First-principles data

compound & symmetry & system & theory & remark & result & measured \\
\hline
monoclinic Ga2Sn2O7 & P21/c, #14 & - & DD-r2SCANH with spin-orbit coupling & - & calculated VBM–CBM gap 4.56 eV & - \\
monoclinic Li4Cu3Mn3Sn2O16 & C2/m, #12 & - & r2SCAN meta-GGA & - & E_form -1.70 eV/atom & - \\
monoclinic Na2SrMnV2O8(010) surface & P21/c, #14 & - & r2SCAN+U & - & surface formation energy 0.73 J m⁻² & - \\
Ti2Mo & I4/mmm & - & OFR2 & - & net magnetic moment μ 0.00 μ_B/atom & - \\
columbite-type tin dioxide & - & Mo atom occupying a Sn lattice site & the study of a defect (r2SCAN, against HSE06's band edges, with one trapped carrier's self-interaction removed) & - & defect formation energy E_f (EF at midgap, most favorable chemical potentials) -1.89 eV & - \\
tetragonal CuCd2GaSe4 & I-42m, #121 & elements: Cd and Cu & HSE06 hybrid DFT & - & lowest Cd–Cu antisite pair formation energy 0.16 eV & - \\
orthorhombic Ca3Sn2O7 & Cmc21, #36 & - & QSGW & - & calculated VBM–CBM gap 6.34 eV & - \\
monoclinic gallium(III) telluride (Ga2Te3) & Cc, #9 & (110) surface plane & r2SCAN+rVV10 & may be polar & surface formation energy 0.54 J m⁻² & - \\
rock-salt lead telluride & Fm-3m, #225 & - & HSE06+D3 & - & net magnetic moment μ 0.00 μ_B/atom & - \\
orthorhombic HfWN2 & Pnma, #62 & - & r2SCAN meta-GGA & - & mass per unit volume 14.89 g/cm^3; energy above the lowest-energy combination of other phases 147 meV/atom; cohesive energy 7.13 eV/atom; Fermi-level density of states 0.26 per eV per atom & - \\
monoclinic barium indate (Ba2In2O5) & P21/c, #14 & - & r2SCAN meta-GGA & - & bulk modulus K 57 GPa & - \\
hexagonal Zr4AlC3 & P63/mmc, #194 & single niobium impurity atom & r2SCAN meta-GGA & - & enthalpy of solution of Nb -0.35 eV; enthalpy of solution of Nb at saturation -0.04 eV; misfit volume of Nb -4.7 Å3 & - \\
orthorhombic Cu2GeSe2S & Imm2, #44 & - & r2SCAN+rVV10 & - & mass per unit volume 5.35 g/cm^3; energy above the lowest-energy combination of other phases 33 meV/atom; cohesive energy 3.77 eV/atom; Fermi-level density of states 0.15 per eV per atom & - \\
MgMnAlO4 & Imma & - & r2SCAN meta-GGA & - & G 75 GPa; Young modulus 198 GPa & - \\
hexagonal Al5C3N & P63/mmc, #194 & - & DD-RSH-CAM & - & calculated DD-RSH-CAM minimum direct gap minus fundamental gap 0.77 eV & - \\
orthorhombic Ca4PtCu3 & Pmm2, #25 & - & r2SCAN meta-GGA & - & G 24 GPa; Young modulus 60 GPa & - \\
cubic zirconium (Zr) & Im-3m, #229 & without spin polarization & r2SCAN meta-GGA & - & mass per unit volume 6.56 g/cm^3; cohesive energy 5.57 eV/atom; Fermi-level density of states 1.712 per eV per atom & Zr (P63/mmc): density 6490 kg/m³ (343 K); Zr (α, P63/mmc): cohesive energy 141.6 kcal/mol, or 6.14 eV per atom (standard sublimation enthalpy) \\
triclinic CuTi7(CO3)16(10-1) surface & P-1, #2 & - & r2SCAN meta-GGA & perhaps lowered by a distortion & surface formation energy 0.50 J m⁻² & - \\
monoclinic Li3Zn(CO3)(PO4) & P21, #4 & - & r2SCAN meta-GGA & - & volume 10.2 A^3/atom & - \\
trigonal Ni4Cu5 & P-3m1, #164 & - & r2SCAN+rVV10 & - & volume 10.9 A^3/atom & - \\
triclinic Al7Ti8SbN16(301) surface & P-1, #2 & - & r2SCAN meta-GGA & - & WF 2.74 eV & - \\
rhombohedral silver bismuth telluride (AgBiTe2) & R-3m, #166 & - & r2SCAN meta-GGA & - & E_form -0.18 eV/atom & - \\
Li4Sn2Si3O12 & R-3c & - & r2SCAN meta-GGA & - & net magnetic moment μ 0.00 μ_B/atom & - \\
tetragonal Hf4ZrN4 & I4/m, #87 & - & r2SCAN+rVV10 & - & G 131 GPa; Young modulus 332 GPa & - \\